Simulation summary

HISS predicts that cubic NbV2Mo (F-43m) has an average volume per atom of 14.7 Å³ per atom.
PBEsol+DMFT gives SrMnRhAs2 (F222) a theoretical bandgap of 0.00 eV.
SevenNet-0 (machine-learned potential) gives TaRuAl (P-62m) an incompressibility of 185 GPa.
PET-OMat-S (machine-learned potential) predicts that tetragonal Ti3Mo2Ni (P4/mmm) has a G_VRH of 21.37 GPa, an isotropic Young's modulus in the Voigt–Reuss–Hill (VRH) scheme of 61.34 GPa, a c11 of 214.0 GPa, a c12 of 149.1 GPa, a c13 of 116.8 GPa and a c33 of 234.7 GPa.
AM05 gives monoclinic LaCoAl (C2/m) an electronic density of states near the Fermi level (within about 0.2 eV) of 0.709 states/eV per atom.
MACE-MPA-0 (machine-learned potential) predicts that trigonal HfCrSi2C4 (P3m1) (remark: doubtful: the cell is unstable against strain in DFT) has a G_VRH of 32.56 GPa, an isotropic Young's modulus in the Voigt–Reuss–Hill (VRH) scheme of 91.41 GPa, a c11 of 276.9 GPa, a c12 of 107.9 GPa, a c13 of 92.82 GPa and a c33 of 283.9 GPa.
PBEsol predicts that LuInB2O6 (R-3) has a polycrystalline longitudinal sound velocity of 6.374 km/s, an aggregate shear-wave velocity V_S of 3.333 km/s and a θ_D from elastic constants of 501.0 K.
GFN1-xTB (tight binding) gives SiGe (P-6m2) (-0.5% biaxial strain in the (0001) plane) an energy relative to the unstrained structure of 0.591 meV/atom and a half-trace of the in-plane stress tensor (compression negative) of -0.828 GPa.